EV93 run on nickel platinum fluoride Ni₂PtF₈, (001)-oriented film, about 8 Å thick (on the ordered crystal's own axes), with Cl for the outermost F finished: largest spin moment on one atom = 1.706 μB
PBEsol run on Cu2MgZnP4O14 (C2) (remark: doubtful: two programs disagree under PBEsol) finished: largest spin moment on one atom = 0.662 μB, energy of mixing from CuZnP2O7 and CuMgP2O7 in the C2/c structure = -0.692 meV/atom
PBEsol run on manganese selenide MnSe (Pmm2, no. 25) finished: largest spin moment on one atom = 3.623 μB
r2SCAN run on KCrO2 (P63/mmc), (11-20) surface, 4.6 Å film (remark: not the ground state) finished: largest spin moment on one atom = 2.611 μB
HSE06 run on cesium chromium selenide CsCr₅Se₈ (C2/m, no. 12) finished: largest spin moment on one atom = 3.230 μB
PBEsol run on BeV2O6 (C2), neutral V interstitial, 36-atom cell (remark: doubtful: differences from other cells or methods may come from unequal k-meshes, smearings or other settings) finished: largest spin moment on one atom = 1.177 μB
r2SCAN run on CrPS₃Te, 2D sheet finished: largest spin moment on one atom = 2.985 μB
LDA run on CrSeBr (P3m1, no. 156) finished: largest spin moment on one atom = 3.354 μB
r²SCAN+rVV10 run on molybdenum fluoride MoF₅ (C2/c, no. 15), Arᵢ⁰, 36-atom cell (remark: doubtful) finished: largest spin moment on one atom = 1.070 μB
HSE06 run on cesium cerium cadmium selenide CsCeCdSe₃ (Cmcm, no. 63) finished: largest spin moment on one atom = 0.990 μB
WC run on magnesium cobalt oxide MgCoO₃ (R3̄, no. 148), (0001) surface, 9.0 Å film finished: largest spin moment on one atom = 0.691 μB
HSE06 run on V3Se4 (C2/m) finished: largest spin moment on one atom = 2.222 μB